According to HSE06, a Ge atom (bonded to 1 O at 1.80 Å, 1 Si at 2.38 Å and 2 Ge at 2.44 to 2.54 Å; 0.6 Å into the Ge from the interface) in a stack of Ge(001) with an overlayer of SiO2 (remark: one small model of the interface) has a q_Ge (IAO, ground state) of 0.43 e.
According to HSE06, B replacing Si next to an interstitial H atom (B_Si–H_i) in alpha-quartz silicon(IV) oxide (P3_221) (total magnetization (μB): 1 for q = +1, 0 for q = 0) (remark: one vibration describes it poorly; such values missed their lab check) has an effective phonon energy ħΩ in charge state +1, along the +1/0 configuration coordinate of 39 meV, a Huang-Rhys parameter for charge state 0, from the relaxed geometry of charge state +1 of 53, an effective phonon energy ħΩ in charge state 0, along the +1/0 configuration coordinate of 28 meV and an emission linewidth at 0 K for electron capture by the +1 charge state of 0.60 eV.
According to r2SCAN+rVV10//rev-vdW-DF2, the reaction Ni(CO)3* → Ni(CO)2* + CO* on Ni/Si-terminated NiSi(111) (remark: the same calculation in rev-vdW-DF2 missed its lab check) has a barrier height from the adsorbed reactant to the transition state of 0.00 eV.
According to r2SCAN, the H interstitial near the interfaces of a Hf0.5Zr0.5O2/SiO2/Si(001) gate stack (1.6 Å into the amorphous SiO2 from interface 1, the upper (001) face of Si against SiO2, bonded to 1 Si at charge +1, bonded to 1 Si at charge -1, Fermi level at the VBM of Si, against H2 molecules) (remark: one site in one model; not converged with the cell's size; its depth differs with its charge; not checked against measurements) has a defect formation energy in charge state -1 of 1.40 eV.
At the ωB97X-D3(BJ) level, the gas-phase reaction Hf(N(CH3)2)3Cp + SiH3NHSiH3 → Hf(N(SiH3)2)(N(CH3)2)3 + CpH (second reactant: a molecular model of an imide bridge; surface modeled: silicon nitride) shows a Hf-N bond length in the first product (bond formed by the reaction) of 2.09 Å, a Mayer bond order (MBO) of the newly formed Hf–N bond in the first product of 0.88, a Hirshfeld charge q(Hf) in the first product of 0.72 e, a r_H–C (new bond in product 2) of 1.11 Å and a Mayer bond order of the new H-C bond in the second product of 0.92.
According to r2SCAN+rVV10+SOC, H adatom defect on a suspended 1T-ZrSe2 monolayer (remark: a shallow level, mostly set by the cell's size; depends on the cell's size; such values missed their lab check) has an E(+1/0) - E_VBM of 0.51 eV, a donor ionization energy (+1/0) of 0.18 eV and an ε(+1/0) vs. vacuum of -5.32 eV.
According to rev-vdW-DF2, an ordered monolayer of the phosphonic acid C12H27O3P (R-PO(OH)2 → RPO3H* + H*, R = dodecyl, H* on a surface anion) on bare m-HfO2(001) surface (remark: not checked against measurements; a small difference, which magnifies errors; at one density or more, includes a rearrangement of the surface; at one density or more, protons moved, so the layer isn't quite the equation's product) has a ΔE per added molecule (2.53 → 3.79 molecules/nm², ΔE < 0 favorable) of -3.8 eV.
According to ωB97M-V//ωB97X-D3(BJ), gaseous In(O2CH) (name: (formato)indium) (remark: not checked against measurements) has a vertical ionization potential of 9.26 eV, an IP_ad of 9.09 eV, a vertical electron affinity of 0.21 eV, an EA (adiabatic) of 0.28 eV and a vertical detachment energy of the anion of 0.44 eV.